Computed values

r2SCAN run on Br6Cs2HgPb (P4/mmm, no. 123) finished: volume = 38.6 Å³/atom
PBE run on SrRuPt (Imma) finished: density of states within about 0.2 eV of the Fermi level = 0.705 states/eV per atom
LDA run on WAs (I41md), on the lattice of TaAs finished: mean distance to the nearest neighbour = 2.588 Å, mean distance from the W site to its 6 nearest neighbours = 2.590 Å
LDA run on cubic BaO3Zr (Pm-3m, no. 221), -2.4% axial strain in the [111] direction finished: hole mass (harmonic mean over directions) = 1.197 m_e, energy relative to the unstrained cell = 6.206 meV/atom, uniaxial stress, positive in tension = -5.662 GPa
r2SCAN run on Al2BN6Y3 (P3m1, no. 156), in the unit cell of In3Al2BN6 finished: hole mass (harmonic mean over directions) = 1.317 m_e
RPBE run on F6KRb2V (Fm-3m, no. 225) (remark: doubtful: it includes the strain energy of another functional's geometry) finished: formation energy = -2.77 eV/atom
WC run on Mo (Fm-3m) finished: density of states within about 0.2 eV of the Fermi level = 1.270 states/eV per atom, mean Fermi velocity = 5.402 10⁵ m/s
r2SCAN run on TiW (Cmmm, no. 65), +3% axial strain in the [010] direction (remark: doubtful) finished: energy relative to the unstrained cell = 9.392 meV/atom
PBE+D3(BJ) run on AlB3P4 (Imm2, no. 44) (remark: doubtful) finished: density of states within about 0.2 eV of the Fermi level = 0.048 states/eV per atom
RPBE run on ordered PbZr0.5Hf0.5O3 (R3m, no. 160) finished: electron effective mass = 0.38 m_e
RPBE run on Pt6PbSb (P4/mmm) finished: volume = 17.8 Å³/atom
PBEsol run on AlCoPtTi (Pmmm, no. 47) finished: density of states within about 0.2 eV of the Fermi level = 0.837 states/eV per atom, mean Fermi velocity = 2.740 10⁵ m/s